compound	symmetry	case	theory	remark	result	experiment
GaInAg2Te4	No. 82	at 8 GPa	r²SCANh	-	volume 28.3 Å^3/atom	-
Mg8Ni3Rh	C2/m	-	SevenNet-l3i5 (machine-learned potential)	-	volume 17.0 Å^3/atom	-
InAgSeTe	No. 160	-	PET-OMat-S (machine-learned potential)	-	volume 32.0 Å^3/atom	-
Pt5Mn	No. 65	+2% biaxial strain in the (010) plane	LDA	-	DOS within ~0.2 eV of E_F 1.145 states/eV per atom; spin polarisation near the Fermi level 22.74 %; maximum local spin moment 3.580 Bohr magnetons	-
CsK2BiF6	R3	-	r²SCAN	-	theoretical energy gap 5.31 eV	-
Bi2BaS4	No. 63	-	PBEsol	-	bulk elastic modulus 59 GPa	-
Tl2PdBr6	No. 225	-	rMS-RPBEl	-	E_f -0.51 eV/atom	-
SnInCaH	No. 156	-	r²SCAN	-	theoretical energy gap 0.45 eV	-
LaInS2	Amm2	-	HSE06	-	theoretical energy gap 0.00 eV	-
LiZn2AlSe4	I-42m	-	MACE-MPA-0 (machine-learned potential)	-	E_f -0.91 eV/atom	-
L12 Ni3Ge	-	+0.8% uniaxial strain along [111]	LDA	-	DOS within ~0.2 eV of E_F 0.562 states/eV per atom; average Fermi velocity 1.470 10⁵ m/s; ΔE vs. the undeformed cell 0.634 meV per atom; axial stress under uniaxial loading (tensile positive) 2.510 GPa	-
AgPdO2	No. 47	-1% biaxial strain in the (001) plane	BEEF-vdW	-	volume 14.3 Å^3/atom	-
GeSi3	No. 10	-1% biaxial strain in the (010) plane	r²SCAN+rVV10	-	volume 20.3 Å^3/atom	-
Ni2TiLa	No. 38	-	r²SCAN	-	volume 18.1 Å^3/atom	-
Zn2Be3S3Se2	No. 160	-	PBEsol	-	m_h* (harmonic average over directions) 0.390 m0	-
Cd2ZnMgSe4	No. 8	-	DD-RSH-CAM	-	theoretical energy gap 2.60 eV	-
Al3P2As	No. 44	-	PET-MAD-S 1.6 (machine-learned potential)	-	elastic Debye temperature θ_D 475.6 K	-
MoTi4	No. 12	-	PBEsol	doubtful	intrinsic resistivity at 300 K 73.6 uOhm cm	Ti0.8Mo0.2 (alloy, Im-3m): resistivity = 118 μΩ cm (298 K)
Zn2SnSiP4	I-4	-	PBEsol	-	theoretical energy gap 1.08 eV	-
Li2KPS4	No. 121	on the lattice of KLi2AsS4	r²SCAN	-	lowest optical phonon frequency at Γ (imaginary shown as negative) 88.09 cm-1; mean high-frequency relative permittivity 3.731; directionally averaged long-wavelength refractive index 1.932; birefringence (n_e − n_o) 0.004	-
BeMg3S4	No. 166	-	WC	-	theoretical energy gap 2.22 eV	-
ZnAu2Cu	No. 119	-	HSEsol	-	theoretical energy gap 0.00 eV	-
Al4CuIr2	No. 166	-	PET-OMAD-S (machine-learned potential)	-	bulk elastic modulus 157 GPa	-
Bi2InTl3Ba4As2	No. 8	-	PBEsol	doubtful	electron effective mass m* 0.41 m0	-
BiCu2LaO2Te2	No. 99	-	r²SCAN	-	E_f -1.33 eV/atom	-
In3AlS6	No. 8	-	PET-OMat-S+D3(BJ) (machine-learned potential)	-	E_f -0.72 eV/atom	-
NbRh3	Pm-3m	-	HSE12	-	DOS within ~0.2 eV of E_F 0.310 states/eV per atom; average Fermi velocity 7.523 10⁵ m/s	-
SnGdS	No. 129	-	optB86b-vdW+U	-	DOS within ~0.2 eV of E_F 0.419 states/eV per atom; spin polarisation near the Fermi level -10.50 %; maximum local spin moment 6.886 Bohr magnetons	-
PdCa2Se	No. 166	-	HSE06	-	theoretical smallest direct gap 0.560 eV	-
Be3HgS2Se2	No. 25	+0.8% biaxial strain in the (001) plane	LAK	-	ΔE vs. the undeformed cell 0.855 meV per atom; ⟨σ_∥⟩ (tension positive) 0.935 GPa	-
ZrHfPb2O6	No. 1	at 1.5 GPa	r²SCAN	-	lowest optical phonon frequency at Γ (imaginary shown as negative) 18.33 cm-1	-
Ba4N2HBr	No. 166	-0.75% biaxial strain in the (0001) plane	PBEsol	doubtful	mean high-frequency relative permittivity 6.297; directionally averaged long-wavelength refractive index 2.509	-